Calculated properties

formula; symmetry; functional; remark; enthalpy of formation [eV atom⁻¹]
VMo2S5Se; P3m1; LDA; doubtful: it includes the strain energy of another functional's geometry; -1.0
Au2AgIn; P4/mmm; r2SCAN; -; -0.1
Hg4 Se1 Te3; Amm2, No. 38; MS2; doubtful: it includes the strain energy of another functional's geometry; -0.2
Ba1 Pb1 Sr1; F-43m, No. 216; MS-PBEl; -; -0.6